Crystal & Symmetry & Case & Method & Remark & Result \\
\hline
Ba3NbP3O & Pnma & (011) surface, ending in BaP over BaP and NbO, from the bulk band edges & r2SCAN+rVV10 & - & E_vac − E_CBM 2.20 eV \\
indium gallium oxide (InGaO3) & R-3, no. 148 & (01-12) surface, O-terminated, with O and In beneath, from the bulk band edges & DFT-HSE06 & - & E_vac − E_CBM 4.01 eV \\
scandium molybdenum silicide (Sc2Mo3Si4) & Pnma, no. 62 & (010) surface, Si-terminated, with Sc beneath & DFT-r2SCAN & - & specific surface energy 2.00 J/m^2 \\
NdIrSi & P213 & (111) surface, ending in 3 Si over Ir and, on the other side, ending in 3 Nd over 3 Ir & DFT-r2SCAN & - & averaged surface energy E_surf 1.69 J/m^2; mean direction-averaged surface stress (tensile positive) 0.8 N/m \\
Ni-Cu compound NiCu3 & Cmmm, no. 65 & (001) surface, terminated by a half-occupied layer of NiCu, with 2 Cu beneath & DFT-r2SCAN & - & specific surface energy 2.03 J/m^2 \\
strontium vanadium oxide (SrV3O7) & Pnma, no. 62 & - & r2SCAN+U & - & net magnetization 0.00 μB per atom \\
rhombohedral As2Te3 & - & (0001) surface, Te-terminated, with As beneath & r2SCAN+rVV10 & - & cleavage energy Ecl 22.9 meV Å⁻²; isotropic surface stress f (tensile positive) 0.3 N/m \\
α-SnF2 & C2/c & (10-1) surface, ending in F over Sn, from the bulk band edges & DFT-HSE06 & - & VBM depth below vacuum 5.81 eV \\
F1 Sb1 Sr1 Zn1 & P4/nmm, no. 129 & (101) surface, Sb-terminated, with ZnF beneath & DFT-r2SCAN & - & filled surface-state position with respect to the VB maximum 0.23 eV; isotropic surface stress f (tensile positive) 0.5 N/m \\
mercury beryllium telluride (HgBeTe2) & I-42d, no. 122 & Be-site Al, under the most favorable growth conditions for the defect & r2SCAN+rVV10 with HSE06 band edges & - & defect formation energy ΔHD,q (q = +1, EF = EV) -0.50 eV; defect formation energy ΔHD,q (q = 0, EF = EV) 1.39 eV \\
barium chromium arsenide (BaCr2As2) & I4/mmm, no. 139 & neutral Cr vacancy, Cr-rich limit & DFT-r2SCAN & - & formation energy E_f 1.23 eV \\
α-quartz GeO2 & - & vacancy-mediated N diffusion on the O sublattice, 1- charge state & DFT-r2SCAN & At the highest saddle the closed shell isn't the lowest electronic state & Em (3D) 3.35 eV; energy at the top of the highest solute-atom jump 2.89 eV \\
LuNi4B & P6/mmm & dilute Cr solute & DFT-r2SCAN & it replaces Ni; with a chemical potential of -0.3 eV for the replaced atom & ΔH_sol (elemental solute reference) 0.36 eV \\
yttrium niobium oxide (Y3NbO7) & P-1, no. 2 & (210) surface, terminated by 2 O, with O, O, 2 O and O beneath, from the bulk band edges & DFT-HSE06 & - & VBM depth below vacuum 7.25 eV \\
Sr2CaWO6 & I4/m & La on Sr's site, in the growth that favours it most & r2SCAN with HSE06 band edges & further charges may be stable; The perfect crystal gains by a distortion that a defect or a carrier set off in another calculation, so it is probably unstable at 0 K, and these numbers are for the undistorted form & defect formation energy ΔHD,q (q = +1, EF = EV) -3.79 eV \\
ilmenite-type ZnTiO3 & R-3, no. 148 & O vacancy & r2SCAN with HSE06 band edges & further charges may be stable & no. of unpaired e⁻ (charge +2) 0.00; no. of unpaired e⁻ (charge 0) 0.00; no. of unpaired e⁻ (charge -1) 1 \\